DFT results

TiGe2O6 (C2/c), Al on Ge's site / r²SCAN with HSE06 band edges / trap level Et − Ev (0/−1) 1.62 eV / trap depth Ec − Et (0/−1) 3.50 eV
HfAgCsTe3 (P2_1/m, No. 11), Al dopant on a Hf site / r²SCAN+rVV10 with HSE06 band edges / trap level Et − Ev (0/−1) 0.03 eV / trap depth Ec − Et (0/−1) 0.74 eV